Within ωB97X-D3(BJ), the gas-phase abstraction Ta(CH3)3Cl2 + NH2 → Ta(CH2)(CH3)2Cl2 + NH3 is found to have a Hirshfeld charge on the Ta in the first product of 0.65 e, a N-H distance (new bond in the second product) of 1.01 Å, a N-H Mayer bond order (new bond in the second product) of 1.00 and a Hirshfeld charge on the N in the second product of -0.33 e.